DFT results

Calculations on dimethylbis(methylcyclopentadienyl)hafnium adsorbed on amorphous HfO₂ film surface with an areal OH density of 6.7/nm² (1.19 nm² of surface per supercell) with rev-vdW-DF2//r²SCAN+rVV10 (remark: not checked against measurements; crowded by its periodic images; one patch of a glass that a learned potential made) yield a molecular adsorption energy (negative if bound) of -1.16 eV.

Calculations on H2O adsorbed on a full inhibitor layer of benzaldehyde (bound by benzaldehyde → C7H5O* + ½ H2; 2.0 per nm²) on bare W(110) (1.48 nm² cell) with RPBE//r²SCAN+rVV10 (remark: r2SCAN+rVV10 missed its lab check on layers' densities and losses; includes a rearrangement of the surface) yield a molecular adsorption energy (negative if bound) of 0.32 eV.

Calculations on tricarbonyl(trimethylenemethane)ruthenium adsorbed on a full inhibitor layer of tris(dimethylamino)(methyl)silane (bound by SiMe(NMe2)3 + H* → SiC5H15N2* + C2H7N; 1.4 per nm²) on amorphous SiO₂ film surface with an areal OH density of 4.1/nm² (1.45 nm² of surface per supercell) with r²SCAN+rVV10 (remark: not checked against measurements; one patch of a glass that a learned potential made; the slab has a lower form) yield a molecular adsorption energy (negative if bound) of -0.64 eV.

Calculations on Mo(CO)6 adsorbed on a full inhibitor layer of pivalic acid (bound by tBuCOOH → C5H9O* + O* + ½ H2; 2.6 per nm²), less one molecule per cell, on bare Mo(110) (1.54 nm² cell) with r²SCAN+rVV10 (remark: not checked against measurements) yield a molecular adsorption energy (negative if bound) of -0.84 eV.

Calculations on tetrakis(dimethylamido)hafnium adsorbed on a full inhibitor layer of 3-hexyne (bound by hexyne → C6H9* + ½ H2; 3.2 per nm²), less one molecule per cell, on Ru (0001), bare (1.57 nm² of surface per supercell) with rev-vdW-DF2//r²SCAN+rVV10 (remark: not checked against measurements; a better pose may have been missed) yield a molecular adsorption energy (negative if bound) of -0.58 eV.

With rev-vdW-DF2//r²SCAN+rVV10, we obtain for (1-ethyl-1,4-cyclohexadiene)(ethylbenzene)ruthenium adsorbed on a full inhibitor layer of acetic acid (bound by AcOH → C2H3O2* + ½ H2; 5.6 per nm²), less one molecule per cell, on bare TiN(100) (1.78 nm² cell) (remark: not checked against measurements) a molecular adsorption energy (negative if bound) of -0.89 eV.

With HSE06-D3(BJ)//r²SCAN+rVV10, we obtain for butylsilane adsorbed on amorphous Si₃N₄, surface groups: 4.3 NH₂/nm² + 4.3 NH/nm² (1.16 nm² of surface per supercell) (remark: not checked against measurements; one patch of a glass that a learned potential made; the slab has a lower form) a molecular adsorption energy (negative if bound) of -0.81 eV.

Calculations on HfCl4 adsorbed on a full inhibitor layer of benzotriazole (bound by benzotriazole → C6H4N3* + ½ H2; 4.7 per nm²), less one molecule per cell, on Cu (111), bare (1.48 nm² of surface per supercell) with r²SCAN+rVV10 (remark: not checked against measurements; the inhibitors move aside, over an unknown barrier) yield a molecular adsorption energy (negative if bound) of -1.59 eV.